At the HSE06 level, the (0001) surface of YCo(CN)6 (space group P63/mmc) (ending in half a plane of Co over 3 C, from the bulk band edges) shows an electron affinity of 2.53 eV.
According to HSE06, the (001) surface of monoclinic CrKP2S7 (space group C2) (terminated by a half layer of K over S, from the bulk band edges) has an electron affinity of 2.70 eV.
At the r2SCAN+rVV10 level, the (110) surface of tetragonal AlMg2AgSe4 (space group I-42m) (terminated by Se over 2 Mg, from the bulk band edges) shows an electron affinity of 3.76 eV.
According to r2SCAN+rVV10, the (010) surface of monoclinic ordered Sn0.5Ge0.5Te (space group Pm) (terminated by a half layer of SnTe over GeTe, from the bulk band edges) has an electron affinity of 4.01 eV.
According to HSE06, the (331) surface of Rb2SiF6 (space group Fm-3m) (ending in 2 F over Rb, from the bulk band edges) has an electron affinity of 0.29 eV.
According to HSE06, the (001) surface of LaCrO3 (space group Pnma) (ending in 2 O over O, from the bulk band edges) has an electron affinity of 1.71 eV.
At the r2SCAN+rVV10 level, the (0001) surface of YOCl (space group R-3m) (ending in Cl over Y, from the bulk band edges) shows an electron affinity of 3.48 eV.
At the r2SCAN+U level, the (0001) surface of hexagonal VGaO3 (space group P63/mmc) (terminated by a half layer of GaO over O, from the bulk band edges) shows an electron affinity of 4.18 eV.
At the HSE06 level, the (010) surface of triclinic FeAg3F8 (space group P1) (terminated by F over AgF, from the bulk band edges) shows an electron affinity of 7.19 eV.
According to r2SCAN, the (001) surface of tetragonal ordered Sr0.5Ca0.5ZnF4 (space group I-4) (terminated by 2 F over SrZn, from the bulk band edges) has an electron affinity of 2.78 eV.
At the r2SCAN+rVV10 level, the (10-10) surface of hexagonal MnK6S4 (space group P63mc) (terminated by K over 2 K, from the bulk band edges) shows an electron affinity of 0.59 eV.
At the HSE06 level, the (20-1) surface of monoclinic SnTe2S6 (space group C2/m) (terminated by 2 S over S, from the bulk band edges) shows an electron affinity of 5.06 eV.